With PBEsol, we obtain for Ag2SnGeSi2P6 (P1) (P1 ordered phase, 50% dissimilar pairs) a calculated band gap of 0.00 eV. Calculations on Sr2HfNiO6 (P4/mmm) (P4/mmm ordered phase, 33% dissimilar pairs) with MACE-MPA-0 (machine-learned potential) yield an energy relative to the Fm-3m order of -1.268 meV/atom.